Simulation summary

Rh(CH2CHCH) adsorbed on Rh(100) by rev-vdW-DF2 => shortest adsorbate-surface Rh-Rh bond length 2.54 angstrom, smallest bond length between C of the adsorbate and Rh of the surface 2.04 angstrom, max. C-H bond length (adsorbate) 1.10 angstrom, max. Rh-C bond length (adsorbate) 2.23 angstrom, longest C-C bond length in the adsorbate 1.47 angstrom